(O2)_i in a-InGaO (In:Ga = 2:1), at a site beside a void where it rests at charge 0 as a triplet O2 molecule, with O bonded to Ga at 2.33 Å, and O bonded to In at 2.41 Å by r²SCAN (remark: a learned potential made the glass; not checked against measurements, and a related check on crystals missed; one site in one model; includes a lasting rearrangement of the glass) → effective electron–electron correlation energy U 0.56 eV
hydrogen interstitial near the heterointerface of an amorphous ZrO2 film on amorphous Al2O3, host a-Al2O3, depth from interface 1: 2.2 Å, bonded neighbors: 1 O at q = +1, 1 Al at q = -1 by HSE (remark: one site in one model; the H stays a proton, with its electrons on the stack's own atoms; this method missed its lab check) → effective correlation energy U_eff at charge state 0 -1.38 eV
H interstitial near the o-Hf0.5Zr0.5O2(100)/a-SiO2 interface, host a-SiO2, depth from interface 1: 0.9 Å, bonded neighbors: 1 O at q = +1, 1 Si at q = -1 by HISS (remark: one site in one model; the H stays a proton, with its electrons on the stack's own atoms; the same calculation in HSE06 missed its lab check) → effective correlation energy U_eff at charge state 0 -3.00 eV
N_O in amorphous Ga-Zn oxide (Ga:Zn = 1:1), oxygen position formerly bound to one gallium (1.91 Å) and three zinc atoms (1.98, 2.00, 2.02 Å) by DD-PBE0 (remark: a learned potential made the glass; not checked against measurements, and a related check on crystals missed; a single hole may be bound too weakly; one site in one model) → effective electron–electron correlation energy U -0.33 eV
N_O defect in amorphous InGaZnO4, first coordination shell of the O site before defect formation: Ga 1.86 Å, In 2.17 Å, Zn 2.18 Å, Zn 2.19 Å by DD-PBE0 (remark: a learned potential made the glass; not checked against measurements, and a related check on crystals missed; a single hole may be bound too weakly; one site in one model) → effective electron–electron correlation energy U -0.21 eV
regular C-C bond site near the 4H-SiC/SiO2 interface (polar (0001)/(000-1) faces, model 4), 1.1 Å into the 4H-SiC from interface 1, the Si face, (0001), of 4H-SiC against SiO2, at a site bonded to 1 C + 3 Si by TASK (remark: one site in one model; the defect moves or rebonds away from this site; the same calculation in HSE06 missed its lab check) → effective correlation energy U_eff at charge state +1 -2.39 eV, effective correlation energy U_eff at charge state 0 5.52 eV
a-Ga2O3:O_i, at a site where it relaxes in charge state 0 to a peroxide ion, with O–Ga bonds of 1.95 and 2.10 Å on one O and 1.93 and 2.01 Å on the other by r²SCAN (remark: a learned potential made the glass; not checked against measurements, and a related check on crystals missed; a single hole may be bound too weakly; one site in one model) → effective electron–electron correlation energy U 0.47 eV
near-interface hydrogen interstitial in a-HfO2/ML-MoS2, 0.3 Å into the monolayer MoS2 from interface 1, bonded to 1 O at charge +1, bonded to 1 Hf at charge -1 by HSE06+D3(BJ) (remark: one site in one model; its depth differs with its charge; this method missed its lab check) → effective correlation energy U_eff at charge state 0 -2.60 eV